vdW-DF-cx gives Fe$_{7}$Si$_{2}$O$_{12}$ (C2/c) an average DOS within approximately ±0.4 eV of the Fermi level of 0.711 states/eV per atom, a spin polarization near the Fermi level of -35.26 % and a largest local magnetic moment (spin contribution) of 3.561 μ_B.